First-principles data

Compound, Space group, Functional, Elastic Debye temperature [K]
Sr2CdB2O6, C2/m, SevenNet-0 (machine-learned potential), 390.0